{"formula": "diffusion of F along the fcc Ir Σ5 (210)[001] symmetric tilt GB", "xc": "DFT-r2SCAN", "remark": "this method missed its lab check", "activation energy for migration of the F–vacancy pair on Ir sites along [001] [eV]": 1.77, "activation energy for migration of the F–vacancy pair on Ir sites along [1-20] [eV]": 2.05, "fluorine interstitial migration energy in the [001] direction [eV]": 1.19, "fluorine interstitial migration energy in the [1-20] direction [eV]": 1.20}